Relaxed structures from a DFT study of Ge on As's site at the perfect screw dislocation in GaAs (F-43m)

They can include metastable forms and reference structures, such as a clean host or a free molecule. Learned potentials proposed many of the starting structures, and made any amorphous part.

The defect in the dipole's cell (As287Ga288Ge), relaxed in r2SCAN:
576
Lattice="21.2493 -19.6576 2.0034 20.655 19.6576 -2.0062 0 0 16.0337" pbc="T T T"
Ga 30.108 10.232 -0.97
As 27.776 9.466 -0.756
Ga 13.838 6.889 -0.676
As 13.843 9.342 -0.746
As 25.469 6.179 -0.564
Ga 16.155 10.178 -0.598
Ga 23.125 10.26 -0.57
As 16.153 12.633 -0.563
Ga 25.43 13.559 -0.595
As 18.511 6.123 -0.506
Ga 20.822 6.963 -0.488
As 20.811 9.419 -0.532
As 23.114 12.718 -0.51
Ga 18.461 13.476 -0.476
Ga 18.54 3.67 -0.36
As 18.439 15.929 -0.328
Ga 20.737 16.783 -0.299
Ga 40.727 0.399 0.022
As 20.662 19.233 -0.033
Ga 5.787 0.484 0.111
Ga 29.991 0.53 0.263
As 25.702 -3.655 0.384
Ga 14.12 -2.954 0.384
As 5.686 2.925 0.385
Ga 35.973 3.615 0.439
Ga 28.019 -2.805 0.453
As 33.684 2.735 0.623
Ga 8.001 3.699 0.62
As 11.851 -3.881 0.694
As 8.008 6.165 0.734
As 30.405 -6.943 0.833
Ga 11.81 -6.297 0.775
Ga 31.29 6.955 0.909
As 10.335 9.403 0.982
As 31.291 9.414 0.985
As 9.459 -6.969 1.119
Ga 10.327 6.943 1.063
Ga 32.718 -6.148 1.205
As 28.942 6.26 1.222
Ga 12.668 10.171 1.214
As 32.703 -3.678 1.286
As 12.725 2.785 1.33
Ga 28.959 3.837 1.302
Ga 26.617 10.28 1.291
As 15.017 6.09 1.374
Ga 24.306 6.995 1.448
As 17.325 9.377 1.424
As 24.297 9.453 1.418
As 26.616 12.742 1.361
Ga 14.981 13.45 1.428
Ga 7.039 -2.766 1.526
Ga 15.029 3.633 1.521
As 21.993 6.154 1.524
Ga 17.332 6.921 1.475
Ga 19.637 10.216 1.473
As 19.626 12.671 1.523
Ga 21.934 13.514 1.519
As 4.739 -3.638 1.582
Ga 35.025 -2.919 1.582
As 26.667 2.906 1.582
As 10.71 -0.567 1.66
As 19.712 2.851 1.681
Ga 22.016 3.698 1.667
As 21.9 15.967 1.677
As 34.897 -0.471 1.89
Ga 12.943 0.37 1.919
Ga 26.595 0.435 1.913
As 17.501 -0.452 2.024
As 24.328 -0.397 1.989
Ga 2.282 0.439 2.002
Ga 19.794 0.403 1.97
Ga 37.214 0.371 2.003
As 6.957 -0.331 2.094
As 20.006 -16.807 2.294
Ga 22.306 -15.953 2.308
As 22.196 -3.691 2.287
Ga 17.569 -2.904 2.276
Ga 24.499 -2.837 2.324
As 22.283 -13.498 2.446
As 19.921 -6.986 2.444
Ga 22.231 -6.144 2.446
As 15.268 -3.75 2.405
As 37.17 2.814 2.39
Ga 4.532 3.733 2.407
Ga 17.625 -12.74 2.495
Ga 24.593 -12.659 2.518
As 17.621 -10.282 2.547
As 24.593 -10.201 2.548
Ga 19.932 -9.443 2.495
Ga 15.278 -6.205 2.542
As 15.314 -13.578 2.596
As 26.912 -6.9 2.603
As 29.27 -3.618 2.6
Ga 10.61 -2.913 2.613
Ga 26.906 -9.355 2.679
As 9.174 3.015 2.722
Ga 32.485 3.64 2.737
Ga 12.966 -9.477 2.763
As 12.968 -7.026 2.775
Ga 29.244 -6.086 2.778
As 32.477 6.106 2.843
Ga 30.021 0.609 2.856
Ga 30.113 10.249 3.041
Ga 9.074 0.61 3.067
As 11.522 6.109 3.136
As 33.923 -7.04 3.202
Ga 8.289 -6.1 3.188
Ga 11.522 3.643 3.23
Ga 31.576 -2.908 3.344
As 30.135 3.011 3.257
Ga 13.841 6.916 3.337
Ga 27.783 7.015 3.279
As 13.833 9.375 3.268
As 27.782 9.47 3.271
As 8.313 -3.628 3.361
As 25.469 6.188 3.448
Ga 16.152 10.189 3.411
Ga 23.123 10.251 3.439
As 16.145 12.645 3.446
Ga 25.427 13.549 3.406
As 18.505 6.111 3.502
Ga 20.817 6.955 3.518
As 20.809 9.412 3.475
As 23.114 12.708 3.496
Ga 18.455 13.483 3.534
As 36.222 -3.753 3.564
Ga 3.543 -2.833 3.646
As 16.217 2.81 3.585
Ga 25.493 3.731 3.568
Ga 38.52 -2.906 3.693
As 23.186 2.888 3.69
Ga 18.529 3.655 3.65
As 18.427 15.938 3.684
Ga 20.727 16.79 3.715
As 38.459 -0.453 3.945
As 27.914 -0.326 3.884
As 3.386 -0.393 3.989
As 20.954 -0.423 4.001
Ga 16.262 0.371 3.968
Ga 23.23 0.438 3.975
Ga 33.898 0.359 4.04
Ga 40.748 0.401 4
As 20.639 19.239 3.993
As 13.934 -0.481 4.07
Ga 5.652 0.441 4.074
As 23.479 -16.769 4.288
Ga 18.822 -16 4.33
As 18.736 -3.725 4.294
Ga 21.036 -2.873 4.264
As 31.654 -0.56 4.292
Ga 18.76 -6.18 4.443
As 25.695 -3.635 4.388
Ga 14.076 -2.926 4.391
Ga 27.999 -2.762 4.442
As 5.708 2.91 4.395
As 18.801 -13.542 4.477
As 25.761 -13.471 4.529
Ga 21.111 -12.697 4.46
As 21.105 -10.239 4.5
Ga 23.419 -9.397 4.536
As 16.452 -7.02 4.532
As 23.412 -6.939 4.475
Ga 35.98 3.627 4.458
Ga 14.145 -12.761 4.645
Ga 16.456 -9.475 4.568
Ga 25.727 -6.094 4.563
As 33.678 2.779 4.645
Ga 28.073 -12.649 4.699
As 14.146 -10.308 4.717
As 28.076 -10.197 4.705
As 11.743 -3.661 4.68
Ga 7.995 3.836 4.68
As 30.412 -6.963 4.847
Ga 11.758 -6.147 4.776
As 7.986 6.258 4.757
Ga 30.402 -9.416 4.934
Ga 31.284 6.939 4.91
As 10.338 9.416 4.992
As 31.287 9.402 4.988
As 9.45 -6.944 5.137
Ga 10.332 6.959 5.069
Ga 32.766 -6.293 5.197
As 28.961 6.166 5.24
As 32.804 -3.878 5.274
Ga 28.966 3.698 5.348
Ga 12.665 10.186 5.252
Ga 26.604 10.291 5.299
As 12.719 2.735 5.369
As 15.013 6.07 5.378
As 17.324 9.373 5.427
As 24.293 9.449 5.429
As 26.599 12.743 5.374
Ga 14.981 13.446 5.449
Ga 7.06 -2.809 5.5
Ga 15.027 3.607 5.538
As 21.987 6.156 5.532
Ga 17.328 6.914 5.483
Ga 24.299 6.991 5.46
Ga 19.638 10.215 5.479
As 19.631 12.672 5.526
Ga 21.942 13.518 5.524
As 4.746 -3.654 5.582
Ga 35.075 -2.956 5.586
As 26.647 2.922 5.588
Ga 9.039 0.558 5.672
As 19.71 2.85 5.687
Ga 22.014 3.702 5.672
As 21.913 15.974 5.678
As 35.134 -0.507 5.928
Ga 26.742 0.479 5.864
As 17.495 -0.461 5.973
As 6.832 -0.388 6.024
As 24.435 -0.378 5.988
Ga 2.276 0.439 6.048
Ga 19.776 0.4 5.951
Ga 37.376 0.372 6.013
Ga 12.848 0.329 6.134
As 20.007 -16.809 6.298
Ga 22.307 -15.959 6.311
As 22.21 -3.68 6.303
Ga 17.559 -2.909 6.271
Ga 24.515 -2.822 6.341
As 15.26 -3.76 6.386
As 37.194 2.808 6.392
Ga 4.528 3.732 6.389
As 22.286 -13.503 6.453
Ga 17.628 -12.736 6.506
Ga 24.596 -12.661 6.527
Ga 19.936 -9.438 6.506
As 19.928 -6.98 6.457
Ga 15.275 -6.214 6.537
Ga 22.239 -6.137 6.458
As 15.315 -13.57 6.615
As 17.623 -10.277 6.56
As 24.589 -10.206 6.555
As 26.901 -6.924 6.606
As 29.227 -3.647 6.584
Ga 12.96 -9.482 6.737
Ga 26.907 -9.381 6.681
As 12.958 -7.026 6.723
As 9.168 2.871 6.654
Ga 29.223 -6.103 6.778
Ga 10.608 -3.014 6.827
Ga 32.435 3.635 6.785
As 31.645 -0.585 6.897
As 32.46 6.103 6.854
Ga 30.107 10.233 7.047
As 10.693 -0.588 7.083
As 11.506 6.103 7.138
Ga 8.267 -6.107 7.21
Ga 31.569 -3.009 7.163
Ga 11.477 3.641 7.205
As 33.913 -7.021 7.267
As 30.123 2.869 7.332
Ga 13.839 6.888 7.34
Ga 27.776 7.02 7.251
As 13.844 9.34 7.268
As 27.776 9.468 7.262
As 8.27 -3.649 7.402
Ga 16.156 10.177 7.418
Ga 23.125 10.26 7.448
Ga 25.429 13.56 7.423
As 18.511 6.123 7.512
As 25.468 6.18 7.454
Ga 20.822 6.964 7.53
As 20.811 9.42 7.486
As 16.155 12.632 7.453
As 23.114 12.718 7.508
Ga 18.462 13.474 7.54
As 36.216 -3.76 7.602
Ga 3.561 -2.825 7.646
As 16.241 2.816 7.602
Ga 25.489 3.723 7.603
Ga 38.513 -2.91 7.716
As 23.18 2.888 7.695
Ga 18.54 3.67 7.658
As 18.441 15.928 7.688
Ga 20.739 16.783 7.717
Ga 33.801 0.318 7.858
Ga 23.23 0.436 7.946
As 38.451 -0.462 8.015
As 3.488 -0.381 8.001
As 20.932 -0.418 7.992
As 27.786 -0.388 7.961
Ga 16.424 0.38 7.973
Ga 40.73 0.4 8.038
As 20.666 19.232 7.981
As 14.184 -0.503 8.058
Ga 5.79 0.485 8.127
As 23.473 -16.767 8.301
Ga 18.834 -15.992 8.339
As 18.722 -3.719 8.299
Ga 21.024 -2.869 8.268
Ga 29.998 0.555 8.324
Ga 18.75 -6.176 8.45
As 25.701 -3.654 8.401
Ga 14.12 -2.954 8.401
As 5.687 2.925 8.402
As 18.808 -13.538 8.485
As 25.763 -13.47 8.54
Ga 21.116 -12.697 8.465
As 21.107 -10.241 8.508
Ga 23.42 -9.401 8.545
As 16.439 -7.014 8.541
As 23.411 -6.945 8.485
Ga 28.019 -2.809 8.49
Ga 35.975 3.601 8.452
Ga 16.445 -9.473 8.577
Ga 25.726 -6.107 8.572
As 33.67 2.728 8.626
Ga 8.001 3.699 8.637
Ga 14.13 -12.751 8.657
Ga 28.07 -12.628 8.743
As 14.124 -10.286 8.725
As 28.076 -10.178 8.731
As 11.851 -3.881 8.711
Ga 11.81 -6.297 8.792
As 8.008 6.165 8.75
Ga 30.409 -9.405 8.947
As 30.405 -6.942 8.852
Ga 31.29 6.95 8.926
As 10.335 9.403 8.998
As 31.291 9.411 9.002
As 9.459 -6.968 9.137
Ga 10.327 6.943 9.079
Ga 32.713 -6.139 9.215
As 28.942 6.252 9.234
Ga 12.667 10.173 9.224
As 32.694 -3.659 9.312
As 12.725 2.786 9.348
Ga 28.96 3.828 9.311
Ga 26.616 10.281 9.309
As 15.017 6.09 9.391
As 17.324 9.378 9.441
As 24.297 9.454 9.436
As 26.615 12.743 9.379
Ga 14.98 13.451 9.443
Ga 7.04 -2.766 9.543
Ga 15.029 3.633 9.539
As 21.992 6.155 9.541
Ga 17.331 6.922 9.493
Ga 24.305 6.996 9.466
Ga 19.637 10.217 9.491
As 19.625 12.672 9.54
Ga 21.934 13.514 9.536
As 4.739 -3.638 9.6
Ga 35.03 -2.926 9.596
As 26.668 2.903 9.596
As 10.709 -0.566 9.677
As 19.712 2.851 9.698
Ga 22.016 3.698 9.685
As 21.899 15.967 9.695
As 34.892 -0.485 9.921
Ga 12.942 0.37 9.936
Ga 26.617 0.431 9.921
As 17.501 -0.452 10.042
As 24.344 -0.396 10
Ga 2.285 0.439 10.017
Ga 19.794 0.403 9.989
Ga 37.213 0.368 10.018
As 6.957 -0.33 10.112
As 20.006 -16.808 10.312
Ga 22.307 -15.953 10.325
As 22.197 -3.69 10.304
Ga 17.569 -2.905 10.293
Ga 24.5 -2.837 10.343
As 15.268 -3.751 10.422
As 37.164 2.81 10.41
Ga 4.531 3.732 10.424
As 22.283 -13.498 10.463
Ga 17.622 -12.747 10.512
Ga 24.593 -12.66 10.535
Ga 19.93 -9.446 10.511
As 19.921 -6.988 10.46
Ga 22.231 -6.144 10.463
As 15.307 -13.588 10.612
As 17.618 -10.287 10.563
As 24.593 -10.201 10.565
As 26.913 -6.9 10.621
Ga 15.278 -6.206 10.559
As 29.275 -3.618 10.622
Ga 10.609 -2.913 10.63
Ga 26.906 -9.355 10.696
As 9.174 3.015 10.739
Ga 12.966 -9.479 10.779
As 12.968 -7.028 10.792
Ga 29.244 -6.085 10.799
Ga 32.48 3.629 10.773
Ga 30.065 0.592 10.91
As 32.478 6.098 10.858
Ga 9.074 0.61 11.084
Ga 30.113 10.247 11.058
As 33.921 -7.038 11.21
Ga 8.288 -6.099 11.205
Ga 11.522 3.643 11.247
As 11.521 6.11 11.152
As 30.131 3.003 11.269
Ga 27.784 7.01 11.292
As 13.831 9.378 11.282
As 27.783 9.467 11.286
As 8.313 -3.628 11.378
Ga 31.577 -2.877 11.381
Ga 13.84 6.918 11.353
Ga 16.151 10.191 11.427
Ga 25.426 13.55 11.423
As 18.504 6.112 11.519
As 25.47 6.186 11.463
Ga 20.817 6.956 11.536
As 20.808 9.412 11.493
Ga 23.122 10.252 11.456
As 16.143 12.646 11.463
As 23.113 12.708 11.513
As 36.22 -3.756 11.583
As 16.217 2.81 11.602
Ga 25.495 3.729 11.584
Ga 18.453 13.484 11.551
Ga 38.519 -2.907 11.708
Ga 3.543 -2.833 11.663
As 23.189 2.888 11.706
Ga 18.529 3.656 11.667
As 18.424 15.939 11.701
Ga 20.724 16.79 11.732
As 27.926 -0.334 11.895
As 38.463 -0.456 11.956
As 3.386 -0.393 12.006
As 20.96 -0.423 12.015
Ga 16.261 0.371 11.985
Ga 23.239 0.437 11.987
Ga 40.75 0.4 12.012
As 20.636 19.24 12.009
As 13.934 -0.481 12.086
Ga 33.877 0.338 12.077
Ga 5.652 0.441 12.091
As 23.479 -16.77 12.305
Ga 18.819 -16.003 12.348
As 18.737 -3.726 12.311
Ga 21.037 -2.873 12.281
As 25.695 -3.637 12.405
Ga 14.076 -2.927 12.408
As 31.646 -0.568 12.363
As 5.708 2.91 12.412
As 18.798 -13.545 12.495
As 25.76 -13.472 12.546
Ga 21.109 -12.699 12.476
As 21.103 -10.241 12.517
As 16.452 -7.022 12.548
As 23.41 -6.941 12.491
Ga 18.76 -6.181 12.459
Ga 28.004 -2.773 12.47
Ga 35.973 3.622 12.481
Ga 16.455 -9.478 12.585
Ga 23.417 -9.399 12.552
Ga 25.725 -6.096 12.581
Ga 14.144 -12.766 12.664
Ga 28.073 -12.65 12.716
As 14.145 -10.312 12.733
As 28.075 -10.199 12.722
As 11.743 -3.662 12.696
As 33.675 2.767 12.674
Ga 7.995 3.836 12.697
Ga 11.758 -6.148 12.792
As 7.986 6.258 12.774
As 30.412 -6.965 12.865
Ga 31.286 6.935 12.929
Ga 30.401 -9.417 12.951
As 10.338 9.416 13.009
As 31.288 9.399 13.004
Ga 10.331 6.96 13.087
As 9.45 -6.946 13.154
Ga 32.767 -6.295 13.208
As 32.807 -3.891 13.289
As 28.963 6.163 13.253
Ga 12.665 10.186 13.269
Ga 26.605 10.289 13.314
As 12.719 2.736 13.386
Ga 28.967 3.695 13.374
As 15.012 6.073 13.395
As 17.323 9.375 13.444
As 24.293 9.448 13.445
As 26.599 12.742 13.39
Ga 7.059 -2.809 13.517
As 21.988 6.155 13.548
Ga 17.327 6.916 13.5
Ga 24.3 6.99 13.476
Ga 19.637 10.216 13.496
As 19.629 12.674 13.543
Ga 14.978 13.45 13.467
Ga 21.94 13.518 13.541
As 4.745 -3.654 13.599
Ga 35.069 -2.949 13.603
As 26.647 2.92 13.605
Ga 15.026 3.609 13.554
Ga 9.038 0.558 13.69
As 19.711 2.85 13.703
Ga 22.016 3.701 13.687
As 21.911 15.975 13.695
Ga 26.75 0.476 13.879
As 17.497 -0.46 13.988
As 35.141 -0.508 13.957
As 6.831 -0.388 14.041
As 24.44 -0.38 14.002
Ga 19.779 0.4 13.964
Ga 37.374 0.367 14.022
Ga 2.274 0.439 14.065
Ga 12.847 0.33 14.15
As 20.005 -16.81 14.315
Ga 22.304 -15.961 14.328
As 22.21 -3.681 14.319
Ga 17.559 -2.909 14.287
As 15.26 -3.76 14.402
Ga 24.515 -2.825 14.357
As 37.191 2.805 14.413
Ga 4.527 3.731 14.406
As 22.284 -13.505 14.469
Ga 17.625 -12.738 14.524
Ga 24.594 -12.664 14.544
Ga 19.935 -9.439 14.523
As 19.927 -6.981 14.474
Ga 22.238 -6.138 14.475
As 15.314 -13.573 14.635
As 17.622 -10.278 14.577
As 24.585 -10.21 14.572
As 26.895 -6.933 14.622
Ga 15.275 -6.215 14.553
As 29.232 -3.66 14.593
Ga 26.902 -9.387 14.698
As 12.958 -7.027 14.739
As 9.168 2.872 14.671
Ga 12.96 -9.483 14.753
Ga 29.212 -6.107 14.793
Ga 10.608 -3.014 14.843
Ga 32.432 3.631 14.821
As 32.461 6.102 14.874
Ge 31.634 -0.595 14.952
As 10.693 -0.589 15.1
Ga 8.267 -6.107 15.226
Ga 31.579 -2.982 15.17
Ga 11.477 3.642 15.222
As 11.506 6.103 15.155
As 33.912 -7.023 15.283
Ga 27.778 7.017 15.268
As 8.27 -3.649 15.418
As 30.114 2.877 15.362
As 36.212 -3.758 15.62
As 16.241 2.816 15.618
Ga 25.49 3.722 15.62
Ga 38.508 -2.908 15.734
Ga 3.559 -2.825 15.664
As 23.18 2.887 15.712
Ga 33.74 0.305 15.876
As 38.449 -0.46 16.03
As 3.485 -0.381 16.019
As 20.933 -0.419 16.007
As 27.762 -0.382 15.995
Ga 16.425 0.38 15.988
Ga 23.23 0.435 15.959
As 14.185 -0.503 16.074
As 23.472 -16.767 16.317
As 18.722 -3.719 16.316
Ga 21.024 -2.869 16.284
Ga 18.829 -15.993 16.356
As 18.807 -13.539 16.502
Ga 21.115 -12.697 16.482
As 21.107 -10.241 16.525
As 23.41 -6.947 16.502
Ga 18.75 -6.176 16.467
As 25.762 -13.471 16.557
Ga 16.445 -9.472 16.594
Ga 23.419 -9.402 16.562
As 16.439 -7.013 16.557
Ga 25.724 -6.108 16.587
Ga 14.129 -12.749 16.676
As 14.125 -10.284 16.742
As 28.076 -10.18 16.747
Ga 28.069 -12.628 16.76
Ga 30.408 -9.404 16.964
